Computed values

Formula	System	Functional	Remark	Result
pyridine adsorbed on fluorinated monoclinic HfO2(001), with 7.6 bridging F per nm²	undissociated, 0.95 molecules/nm²	r²SCAN+rVV10	one of several forms of this termination; the surface is metastable, as it has a lower form	shortest N_ads–Hf_surf bond distance 2.36 angstrom
NH3 adsorbed on Hf/N-terminated HfN(100)	-	rev-vdW-DF2	the program warned about an electronic state	smallest bond length between N of the adsorbate and Hf of the surface 2.39 angstrom; adsorbate N–H bond length 1.03 angstrom